DFT results

At the r²SCAN, with a whole hole level, Cu3SiO4 (I-42m) shows a σ_abs at the first O K-edge XAS peak (FCH) of 0.935 Mb, a position of the first O K-edge XANES peak (full core hole) of 536.4 eV, an O K-edge energy at the first inflection point (full core hole) of 530.1 eV and an O K-edge XANES main peak position with a full core hole of 538.6 eV.